Computed values

## Ba6Au5Bi (Immm)
DFT-r2SCAN results
Im ε_inter at ħω = 3 eV: 4.2
Im ε_inter at ħω = 5 eV: 4.8

## VMo2Cr (Fm-3m)
DFT-r2SCAN results
Im ε_inter at ħω = 0.5 eV: 59
Im ε_inter at ħω = 0.75 eV: 45
Im ε_inter at ħω = 1 eV: 48
Im ε_inter at ħω = 1.25 eV: 40
Im ε_inter at ħω = 1.5 eV: 33
Im ε_inter at ħω = 2 eV: 33

## Mg6InSn2 (Immm)
DFT-r2SCAN results
Im ε_inter at ħω = 0.5 eV: 60
Im ε_inter at ħω = 0.75 eV: 36
Im ε_inter at ħω = 1 eV: 26
Im ε_inter at ħω = 1.25 eV: 30
Im ε_inter at ħω = 1.5 eV: 24
Im ε_inter at ħω = 2 eV: 30

## CaMg8Zn4 (I4/mmm)
DFT-r2SCAN results
Im ε_inter at ħω = 3 eV: 6.6
Im ε_inter at ħω = 5 eV: 1.7

## Ba2SrIn2 (P-3m1)
DFT-r2SCAN results
Im ε_inter at ħω = 0.5 eV: 62
Im ε_inter at ħω = 0.75 eV: 29
Im ε_inter at ħω = 1 eV: 23
Im ε_inter at ħω = 1.25 eV: 22
Im ε_inter at ħω = 1.5 eV: 23
Im ε_inter at ħω = 2 eV: 13

## La3NiRh2In2Sn (Amm2)
DFT-r2SCAN results
Im ε_inter at ħω = 0.5 eV: 65
Im ε_inter at ħω = 0.75 eV: 44
Im ε_inter at ħω = 1 eV: 28
Im ε_inter at ħω = 1.25 eV: 24
Im ε_inter at ħω = 1.5 eV: 26
Im ε_inter at ħω = 2 eV: 21

## ordered Sc3GeTe0.5S1.5 (C2/m)
DFT-r2SCAN results
Im ε_inter at ħω = 0.5 eV: 5.0
Im ε_inter at ħω = 0.75 eV: 14
Im ε_inter at ħω = 1 eV: 13
Im ε_inter at ħω = 1.25 eV: 12
Im ε_inter at ħω = 1.5 eV: 12
Im ε_inter at ħω = 2 eV: 12

## RhCu2Zn4 (Cmmm)
DFT-r2SCAN results
Im ε_inter at ħω = 3 eV: 7.6
Im ε_inter at ħω = 5 eV: 6.2

## Ba2Ge2Bi (Cmmm)
r2SCAN+rVV10 results
Im ε_inter at ħω = 0.5 eV: 29
Im ε_inter at ħω = 0.75 eV: 15
Im ε_inter at ħω = 1 eV: 20
Im ε_inter at ħω = 1.25 eV: 17
Im ε_inter at ħω = 1.5 eV: 15
Im ε_inter at ħω = 2 eV: 12

## SrIr2Ga2B (P4/mmm)
DFT-r2SCAN results
Im ε_inter at ħω = 3 eV: 13
Im ε_inter at ħω = 5 eV: 9.5

## Ca3Hf2TaN6 (C2/m)
DFT-r2SCAN results
Im ε_inter at ħω = 0.5 eV: 2.8
Im ε_inter at ħω = 0.75 eV: 2.5
Im ε_inter at ħω = 1 eV: 1.0
Im ε_inter at ħω = 1.25 eV: 0.53
Im ε_inter at ħω = 1.5 eV: 0.23
Im ε_inter at ħω = 2 eV: 0.23

## TaMoC (C2/m)
DFT-r2SCAN results
Im ε_inter at ħω = 3 eV: 20
Im ε_inter at ħω = 5 eV: 14

## FePt4 (I4/m)
DFT-r2SCAN results
Im ε_inter at ħω = 3 eV: 15
Im ε_inter at ħω = 5 eV: 5.6

## V2Ni6Cu (P42/mnm)
DFT-r2SCAN results
Im ε_inter at ħω = 0.5 eV: 57
Im ε_inter at ħω = 0.75 eV: 56
Im ε_inter at ħω = 1 eV: 55
Im ε_inter at ħω = 1.25 eV: 51
Im ε_inter at ħω = 1.5 eV: 46
Im ε_inter at ħω = 2 eV: 43

## Y6Ge2SbS3 (C2/m)
DFT-r2SCAN results
Im ε_inter at ħω = 3 eV: 8.6
Im ε_inter at ħω = 5 eV: 7.6

## CaNi5Ga7 (Imm2)
DFT-r2SCAN results
Im ε_inter at ħω = 0.5 eV: 94
Im ε_inter at ħω = 0.75 eV: 64
Im ε_inter at ħω = 1 eV: 47
Im ε_inter at ħω = 1.25 eV: 35
Im ε_inter at ħω = 1.5 eV: 25
Im ε_inter at ħω = 2 eV: 14

## Fe2GaSi (Pm-3m)
DFT-r2SCAN results
Im ε_inter at ħω = 3 eV: 16
Im ε_inter at ħω = 5 eV: 7.5

## SrGe2 (strontium digermanide) (R-3m)
DFT-r2SCAN results
Im ε_inter at ħω = 3 eV: 19
Im ε_inter at ħω = 5 eV: 7.9

## Th2Ru2Tl (Cmmm)
DFT-r2SCAN results
Im ε_inter at ħω = 3 eV: 19
Im ε_inter at ħω = 5 eV: 12

## ScMo (Imma)
DFT-r2SCAN results
Im ε_inter at ħω = 0.5 eV: 34
Im ε_inter at ħω = 0.75 eV: 26
Im ε_inter at ħω = 1 eV: 28
Im ε_inter at ħω = 1.25 eV: 27
Im ε_inter at ħω = 1.5 eV: 26
Im ε_inter at ħω = 2 eV: 24

## ScHfPd2Al4 (Amm2)
DFT-r2SCAN results
Im ε_inter at ħω = 0.5 eV: 26
Im ε_inter at ħω = 0.75 eV: 24
Im ε_inter at ħω = 1 eV: 36
Im ε_inter at ħω = 1.25 eV: 38
Im ε_inter at ħω = 1.5 eV: 29
Im ε_inter at ħω = 2 eV: 20

## ScPtGaSi (C2/m)
DFT-r2SCAN results
Im ε_inter at ħω = 3 eV: 17
Im ε_inter at ħω = 5 eV: 10

## Mg5Ag2Ga (Pbam)
DFT-r2SCAN results
Im ε_inter at ħω = 3 eV: 6.6
Im ε_inter at ħω = 5 eV: 1.5

## La2AgSn (Fm-3m)
DFT-r2SCAN results
Im ε_inter at ħω = 0.5 eV: 52
Im ε_inter at ħω = 0.75 eV: 34
Im ε_inter at ħω = 1 eV: 17
Im ε_inter at ħω = 1.25 eV: 22
Im ε_inter at ħω = 1.5 eV: 26
Im ε_inter at ħω = 2 eV: 19

## ordered CaPtIn1.5Ga0.5 (Cm)
DFT-r2SCAN results
Im ε_inter at ħω = 3 eV: 13
Im ε_inter at ħω = 5 eV: 5.0

## La6AgIn (I4/mmm)
DFT-r2SCAN results
Im ε_inter at ħω = 3 eV: 8.5
Im ε_inter at ħω = 5 eV: 3.8

## TiPdB (Cmcm)
DFT-r2SCAN results
Im ε_inter at ħω = 3 eV: 18
Im ε_inter at ħω = 5 eV: 10

## L12 Pt3Sn (Pm-3m)
DFT-r2SCAN results
Im ε_inter at ħω = 3 eV: 18
Im ε_inter at ħω = 5 eV: 9.1

## NiRu3As4 (Pm)
DFT-r2SCAN results
Im ε_inter at ħω = 0.5 eV: 27
Im ε_inter at ħω = 0.75 eV: 30
Im ε_inter at ħω = 1 eV: 30
Im ε_inter at ħω = 1.25 eV: 25
Im ε_inter at ħω = 1.5 eV: 21
Im ε_inter at ħω = 2 eV: 20

## CaRh2Zn2B (P4/mmm)
DFT-r2SCAN results
Im ε_inter at ħω = 0.5 eV: 18
Im ε_inter at ħω = 0.75 eV: 14
Im ε_inter at ħω = 1 eV: 21
Im ε_inter at ħω = 1.25 eV: 23
Im ε_inter at ħω = 1.5 eV: 21
Im ε_inter at ħω = 2 eV: 13

## Sc5Ru4Cd (P4/mmm)
DFT-r2SCAN results
Im ε_inter at ħω = 3 eV: 13
Im ε_inter at ħω = 5 eV: 12

## TiNbCrIr (F-43m)
DFT-r2SCAN results
Im ε_inter at ħω = 0.5 eV: 32
Im ε_inter at ħω = 0.75 eV: 44
Im ε_inter at ħω = 1 eV: 36
Im ε_inter at ħω = 1.25 eV: 43
Im ε_inter at ħω = 1.5 eV: 53
Im ε_inter at ħω = 2 eV: 41